Computed values

Within r²SCAN, Cu26Au (Fm-3m) is found to have a bulk modulus K of 164 GPa. Ba$_{2}$CuO$_{2}$Cl (R$\bar{3}$m, rhombohedral) was studied in r2SCAN+rVV10, where its bulk modulus K equals 50 GPa. Within r²SCAN, BaCa$_{15}$S$_{16}$ (Im$\bar{3}$m, cubic) is found to have a bulk modulus K of 60 GPa. Within r2SCAN+rVV10, Sr$_{2}$CuO$_{2}$Br (R$\bar{3}$m, rhombohedral) is found to have a bulk modulus K of 56 GPa.